Calculated properties

| formula | space group | case | method | remark | result |
|---|---|---|---|---|---|
| YLuSb$_{2}$O$_{8}$ | C2 | - | r2SCAN | - | direction-averaged hole mass m$_{h}$ (harmonic mean) 3.389 m₀; arithmetic mean of the Voigt and Reuss shear moduli 83.94 GPa; polycrystalline Young's modulus (Hill) 214.7 GPa; ν (Hill average) 0.279; longitudinal sound velocity v$_{l}$ (polycrystalline) 6.159 km/s; S-wave velocity of the polycrystalline material 3.411 km/s |
| Ca$_{3}$SeC$_{3}$ | P-6m2 | - | TASK | - | direction-averaged hole mass m$_{h}$ (harmonic mean) 0.791 m₀ |
| Rb$_{2}$PdH$_{2}$ (rubidium palladium hydride) | I4/mmm | - | optPBE-vdW | - | direction-averaged hole mass m$_{h}$ (harmonic mean) 2.024 m₀ |
| WMoSeTe$_{3}$ | Pmn2$_{1}$ | 2D form, 2-layer | MVS | doubtful | direction-averaged hole mass m$_{h}$ (harmonic mean) 0.562 m₀ |
| Al2B4N5P | R3 | - | rev-vdW-DF2 | - | direction-averaged hole mass m$_{h}$ (harmonic mean) 1.351 m₀ |
| SrCa$_{3}$Al$_{4}$O$_{10}$ (strontium calcium aluminum oxide) | P1 | - | N12 | doubtful | direction-averaged hole mass m$_{h}$ (harmonic mean) 1.381 m₀ |
| BaPbZr2O6 | R3 | - | HSE06 | - | direction-averaged hole mass m$_{h}$ (harmonic mean) 1.176 m₀; enthalpy of mixing ΔH$_{mix}$ from the R-3 end members PbZrO$_{3}$ and BaZrO$_{3}$ 7.948 meV/atom |
| Sc$_{2}$Sb$_{2}$Se$_{3}$S$_{3}$ | Pm | - | BEEF-vdW | - | direction-averaged hole mass m$_{h}$ (harmonic mean) 0.816 m₀; enthalpy of mixing ΔH$_{mix}$ from the P21/m end members ScSbSe$_{3}$ and ScSbS$_{3}$ 9.642 meV/atom |